C_Si–Hᵢ in low quartz (silicon dioxide) (total spin moment of 0 μB in the +1 charge state and 1 μB in the 0 charge state, with a metastable structure in the +1 charge state) was studied in DD-r2SCAN (remark: it has rearranged away from the named sites; one charge is never the lowest (negative U); one vibration describes it poorly; such values missed their lab check), where its Huang Rhys factor (charge +1, from the geometry of charge 0) equals 41, its effective phonon energy (charge +1, along the +1/0 configuration coordinate) equals 68 meV, its Huang Rhys factor (charge 0, from the geometry of charge +1) equals 29, its effective phonon energy (charge 0, along the +1/0 configuration coordinate) equals 73 meV, its emission width at 0 K (electron capture at charge +1) equals 0.56 eV and its emission width at 0 K (hole capture at charge 0) equals 0.87 eV.

Within ωB97M-V/C-PCM//B3LYP-D4, the aqueous cleavage of the Al-O bond of Al(OH)2(H2O)-OAl(OH)2(H2O) (a cluster model of Al2O3) by acid hydrolysis with H3O⁺ (3 further explicit waters, etchant at 1 mol/L, hydrolysis) (remark: this method missed its lab check; includes the metal's uptake of water; the metal may hold too few waters; forms with a further bridge, which can be much lower, were left out) is found to have a Gibbs energy of the product complex relative to the separated reactants (25 °C) of -42.6 kJ/mol.

Within B3LYP-D4/C-PCM, the aqueous cleavage of the Si-O bond of Si(GeH3)3-OH (a cluster model of SiGe) by OH⁻ (3 further explicit waters, etchant at 1 mol/L, associative path) (remark: this method missed its lab check) is found to have a Gibbs energy rise at 25 °C (between the two points that set ωB97M-V's barrier) of 69.1 kJ/mol.

Within DFT (r2SCAN), SiC (silicon carbide) (F4̄3m, cubic) (under [221] uniaxial tensile stress) is found to have a transverse strain (perpendicular to the load and to [1-10], at 15% tensile strain) of -3.1 %, a transverse strain (perpendicular to the load and to [1-10], at 17.5% tensile strain) of -3.3 %, a transverse strain (perpendicular to the load and to [1-10], at 18.1% tensile strain) of -3.4 %, a transverse strain (perpendicular to the load and to [1-10], at 18.8% tensile strain) of -3.4 % and a transverse strain (perpendicular to the load and to [1-10], at 20% tensile strain) of -3.4 %.

Within r2SCAN+rVV10, a C atom (in C12H10Co2O6; bonded to 3 C and Co) of reacted dicobalt hexacarbonyl tert-butylacetylene (rearranged) on hydroxylated (1̄11) surface of monoclinic ZrO₂ with 4.5 bridging OH groups per nm² (adsorbed at an areal density of 0.75/nm²) (remark: other products may be lower) is found to have a shortest bond length C-C of 1.42 Å, a longest bond length C-C of 1.51 Å, a bond length C-Co of 2.11 Å and a height above the adsorbate-free surface's top heavy atom of 3.2 Å.

Within optB88-vdW//rev-vdW-DF2, OH adsorbed on Rh(211) precovered with 1.7 (Cp) per nm² (1.78 nm² cell) (remark: the same calculation in rev-vdW-DF2 missed its lab check on clean surfaces; the search may have missed a lower arrangement of the layer; the clean surface's cell may differ in width) is found to have a change in adsorption energy from the clean surface (positive if weaker) of 0.04 eV.

Within hybrid DFT (HSE06), Mg_Ga–V_Ga in zinc-blende gallium(III) phosphide (F4̄3m, cubic) (ground-state configuration in each charge state) (remark: the pair may not be bound; not checked against measurements) is found to have a transition level above valence band (-3/-4) of 1.70 eV.

Within rev-vdW-DF2, CH₃OH(ads) → CH₃O(ads) + H(ads) on Al/Cu-terminated η2-CuAl(001) in the b < c < a axis setting is found to have a O-H distance in the transition state (breaking bond) of 1.32 Å, a magnitude of the transition state's imaginary frequency (rigid slab) of 1296 cm-1, a net Bader charge on the adsorbate in the transition state of -0.83 e and a zero-point correction to the forward barrier of -0.19 eV.

Within r2SCAN+rVV10//rev-vdW-DF2, Al(CH3)3 adsorbed on Ru(0001) precovered with 1.3 hfac per nm² (1.59 nm² cell, hfac: hexafluoroacetylacetonate) (remark: the same calculation in rev-vdW-DF2 missed its lab check on clean surfaces; an adsorbed state may be short-lived) is found to have an adsorption energy (negative if bound) of -2.47 eV.

Within r2SCAN on HSE06 geometries, V_O–V_O in zircon-type ZrSiO₄ (charge -1, spin 1/2, about C2 symmetry, nucleus: Si with 3 O at 1.68 to 1.69 Å, 3.32 Å from the atom with the most spin, mean of 2 alike) (remark: this charge is never the stable one; the isotropic part lacks core polarization) is found to have an isotropic ²⁹Si hyperfine coupling a of 39.9 MHz and an axial ²⁹Si hyperfine coupling b (A∥ = a + 2b) of 1.64 MHz.

Within r2SCAN-D4/SMD//B3LYP-D4, Si–O bond cleavage in SiF₃-OSiH₃ (a cluster model of SiO₂) by H₃PO₄ in aqueous solution (3 additional explicit H₂O, etchant at 1 mol L⁻¹, associative reaction path) (remark: this method missed its lab check) is found to have a Gibbs energy of the first intermediate relative to the separated reactants (adduct, 25 °C) of 4.2 kJ/mol.

A Zn atom (neighbours O at 1.89, 1.89, 2.13 and 2.14 Å; nearest metal Zn at 2.73 Å; 3.43 Å from the defect) at an O vacancy (charge +2; the missing O was bonded to 3 Zn; nearest metals Zn at 1.8 Å, Zn at 1.9 Å, Ga at 3.0 Å, Ga at 3.1 Å and Ga at 3.2 Å) in amorphous gallium-zinc oxide (1:2 Ga:Zn) was studied in LAK ΔSCF on r2SCAN geometries (remark: not checked against measurements; a learned potential made the glass; includes a lasting rearrangement of the glass; without the cell's charged background, about 0.2 eV higher per unit of positive charge), where its core-level Zn 2p binding-energy shift (relative to its element's mean in the defect-free film) equals 0.28 eV.

Within PBE0-D3(BJ)//ωB97X-D3(BJ), the bimolecular gas-phase insertion step GeH₂ + TaBr₅ → Ta(GeH₂Br)Br₄ (remark: the same calculation in ωB97M-V missed its lab check on transition metals' reaction enthalpies; the bond is only partly broken in the product) is found to have a reaction enthalpy at 298 K of -174.3 kJ/mol.

A Zn atom (bonded to 4 O; 2.49 Å from the defect) at an O vacancy holding two H (charge 0; as two H on metals; the missing O was bonded to 1 In, 1 Ga and 2 Zn; nearest metals In at 2.1 Å, Zn at 2.1 Å, Zn at 2.1 Å, Ga at 2.5 Å and Zn at 3.4 Å) in amorphous In-Ga-Zn-O (In:Ga:Zn = 1:1:2) was studied in DFT (r2SCAN) (remark: not checked against measurements; a learned potential made the glass; with the core hole its sign may differ), where its initial-state Zn 1s binding-energy shift (relative to its element's mean in the defect-free film) equals -0.11 eV and its initial-state Zn 1s binding-energy shift (relative to the same atom without the defect) equals 0.22 eV.

Within hybrid DFT (HSE06), Hf_Al–Hᵢ in θ-aluminum oxide (charge -1, spin 1/2, on the Al site with 6 O at a mean 1.93 Å, about Cs symmetry, nucleus: Al with 6 O at 1.86 to 2.06 Å, 3.13 Å from the atom with the most spin, mean of 2 alike) (remark: the isotropic part lacks core polarization) is found to have an isotropic ²⁷Al hyperfine coupling a of 19.5 MHz and an axial ²⁷Al hyperfine coupling b (A∥ = a + 2b) of 0.98 MHz.

Within r2SCAN+rVV10 on rev-vdW-DF2 geometries, an ordered monolayer of the amine C6H7N (R-NH2 → RNH2*, R = phenyl) on bare GaN(10-10) (4.06 molecules per nm², 2 per cell) (remark: not checked against measurements; protons moved, so the layer isn't quite the equation's product) is found to have a reaction energy per molecule (from the uncoated surface and the gas, negative if favourable) of -2.69 eV.

HfO₂:(Ca,Nb) in the polar Pca2₁ phase, on 6.25% and 12.5% of cation sites respectively (σ = 0, Hf₂₆Nb₄Ca₂O₆₄ SQS (one configuration), lowest path found for P reversal of 32 f.u., no constraint on the path) was studied in DFT (r2SCAN) (remark: not checked against measurements), where its switching barrier equals 43.5 meV per formula unit.

The band of the torsion of OH bonded to Si (mixed with the bend of OH bonded to two Zn; bend of OH bonded to Ga and In; one mode per cell) at the reacting site after the step O-SiH3* + H2O → O-SiH2(OH)* + H2 (earlier: SiH3(NiPr2) binds at O-H and loses NiPr2 as HNiPr2) on amorphous InGaZnO₄ slab bearing 6.9 OH per square nanometer of surface (slab model with a cell area of 1.2 nm²) was studied in r2SCAN+rVV10 (remark: not checked against measurements; one small patch, and a learned potential made the glass; the product may have lower forms), where its infrared intensity (per cell, field normal to the surface) equals 24 km/mol.

Bi diffusing by the vacancy mechanism in Mo₃Si (trimolybdenum silicide) (Pm3̄n, cubic) (substitutional on the Mo site, paired with V_Mo) was studied in optB86b-vdW on r2SCAN geometries (remark: the same calculation in r2SCAN missed its lab check; an upper bound), where its activation energy of diffusion at a fixed vacancy concentration equals 1.34 eV.

Within DFT (r2SCAN), an O atom (bonded to 2 In and 2 Ga; 2.47 Å from the defect) at an O vacancy holding two H (charge 0; as two H on metals; the missing O was bonded to 3 In and 1 Ga; nearest metals Ga at 2.1 Å, In at 2.2 Å, In at 2.2 Å, In at 2.3 Å and In at 3.6 Å) in amorphous indium-gallium oxide (3:1 In:Ga) (remark: not checked against measurements; a learned potential made the glass; with the core hole its sign may differ) is found to have an initial-state O 1s binding-energy shift (relative to its element's mean in the defect-free film) of 0.05 eV and an initial-state O 1s binding-energy shift (relative to the same atom without the defect) of 0.22 eV.

Within ωB97M-V//ωB97X-D3(BJ), the gas-phase reaction SiCl₃F + HCl → SiCl₄ + HF (remark: this method missed its lab check on activation energies) is found to have an activation enthalpy at 298 K (from separated reactants, singlet path) of 171.5 kJ/mol.

HCOOH adsorbed on F-precovered Mo(321) with 10.8 F atoms per nm² (periodic surface cell of 1.11 square nanometres) was studied in rev-vdW-DF2, where its shortest bond from adsorbate O to surface Mo equals 2.29 Å, its longest O-C bond length within the adsorbate equals 1.30 Å, its C-H bond length within the adsorbate equals 1.10 Å and its O-H bond length within the adsorbate equals 1.01 Å.

An ordered monolayer of the thiol C6H5F9S (R-SH → RS* + H*, R = 1H,1H,2H,2H-perfluorohexyl, H* on a surface anion) on uncoated rutile-phase SnO₂(110) (1.86 × 10¹⁴ molecules/cm², 2 per cell) was studied in rev-vdW-DF2 (remark: this kind of calculation missed its lab check; sensitive to the slab's thickness; such tilts were far too large), where its mean tilt of the tails from the surface normal equals 64 degrees.

One impact of a neutral 25 eV Ar atom on β-Si₃N₄(0001) with 6.0 NH₂ and 6.0 NH groups per nm², Cl-substituted at 6.0 NH₂ sites per nm² (θ = 0°, impact point 0.1 Å from the uppermost Si atom, impact parameter 1.00 Å to an Cl at +1.7 Å and 0.10 Å to an Si at −0.1 Å relative to the top, Ts = 0 K, depth positive below the highest host atom, negative above) was studied in r2SCAN molecular dynamics (remark: one trajectory, not a mean), where its distance from the projectile to its nearest atom (at 37.6 fs) equals 2.45 Å, its distance from the projectile to its nearest atom (at 49.6 fs) equals 2.13 Å, its distance from the projectile to its nearest atom (at 112.5 fs) equals 2.53 Å, its distance from the projectile to its nearest atom (at 156 fs) equals 3.09 Å, its distance from the projectile to its nearest atom (at 177 fs) equals 2.99 Å and its distance from the projectile to its nearest atom (at 214.5 fs) equals 3.74 Å.

a PtS₂-supported PtSSe layer (Se-Pt-S upward) in AbC AcB registry (stacking written from the bottom layer up, anion sites capitalized, lattice mismatch fully accommodated by strain) was studied in HSE06 on r2SCAN+rVV10 geometries (remark: not checked against measurements), where its calculated band gap equals 1.73 eV.

Within DFT (LDA), a monolayer of SnS-type GeSe containing an uncharged 180° domain wall (at +4% strain along the armchair axis with the other axis held, started on a row with an upper metal, two walls per 6 cells) (remark: not checked against measurements; the wall may be at a saddle, and functionals differ widely) is found to have a wall energy (negative if stripes are preferred) of 57.02 meV/Å and a peak polar displacement between the walls as a share of the uniform layer's of 0.81.

rutile TiO2 with 2 Al for Ti and 1 O vacancy in 8 formula units (lowest arrangement found, (101) film strained 50% of the way to the lattice of RuO2, space group P1, the ideal rutile cell's axes) was studied in r2SCAN+rVV10 (remark: not checked against measurements; the film keeps a shear from its dopants' order), where its lattice constant a equals 4.550 Å, its lattice constant b equals 4.501 Å and its lattice constant c equals 2.957 Å.

a 2-atom Au cluster on the bare RuO₂(110) surface (most stable configuration found, no reaction with the surface) was studied in DFT-PBEsol (remark: the same calculation in r2SCAN+rVV10 missed its lab check; the slab's magnetism may be an artefact), where its binding energy per atom against isolated adatoms (positive if bound) equals 0.84 eV, its energy to detach one atom as an isolated adatom equals 1.67 eV, its energy per atom relative to the bulk metal equals 1.02 eV and its binding energy per atom against free atoms (positive if bound) equals 2.72 eV.

V_O near the a-Hf₀.₅Zr₀.₅O₂/a-SiO₂ interface (0.3 Å into the amorphous Hf0.5Zr0.5O2 from interface 1, total charge +2, reaction: H in the O vacancy + H on a nearby anion → the vacancy + H2) was studied in HISS (remark: one path at one site in one model; may include a change elsewhere in the stack; not checked against measurements), where its forward barrier equals 2.20 eV, its reverse barrier equals 1.73 eV and its reaction energy (final less initial state) equals 0.46 eV.

F migration by the interstitial mechanism in RuTi (Pm-3m) (under 1 bar each of HF and H2, as if the solution stayed dilute and no compound formed) was studied in r2SCAN + harmonic transition-state theory (remark: not checked against measurements), where its log10 of the permeability in atoms/(m s) (100 °C) equals -37.0, its log10 of the permeability in atoms/(m s) (400 °C) equals -12.7 and its log10 of the permeability in atoms/(m s) (800 °C) equals -1.4.

Within harmonic transition-state theory on r2SCAN+rVV10//rev-vdW-DF2, the reaction Zr(MeCp)2* → Zr(cyclo[C(CH2)CHCHCHCH])(MeCp)* + H* on Al-terminated D023-ZrAl3(110) (remark: the same calculation in rev-vdW-DF2 missed its lab check on barriers) is found to have a log10 of the forward rate constant in s⁻¹ (200 °C) of -0.4, a log10 of the forward rate constant in s⁻¹ (300 °C) of 1.9, a log10 of the forward rate constant in s⁻¹ (400 °C) of 3.5 and a log10 of the backward rate constant in s⁻¹ (300 °C, per site at unit coverages) of 5.8.

one N atom on free-standing monolayer h-BN with a four-atom hole (one N and its three neighbours) whose 6 rim atoms are replaced by O was studied in r2SCAN+rVV10 (remark: barely checked against measurements; a lower state that displaces an atom of the sheet isn't counted), where its binding energy (at its deepest site, against the free atom, positive if bound) equals 0.11 eV, its energy relative to ½ N2 (at its deepest site) equals 4.66 eV and its energy relative to an adatom on the pristine sheet (at its deepest site) equals 0.06 eV.